When a zirconium–oxygen divacancy (V_Zr–V_O) in monoclinic ZrO2 (charge -1, spin 1/2, on the O site with 3 Zr at a mean 2.09 Å, about C1 symmetry, nucleus: Zr with 7 O at 2.05 to 2.27 Å, 4.63 Å from the atom with the most spin) is calculated with DD-PBE0 on HSE06 geometries (remark: this charge is never the stable one; the isotropic part lacks core polarization), the anisotropic component (A∥ − A_iso)/2 of the ⁹¹Zr hyperfine tensor is -0.88 MHz.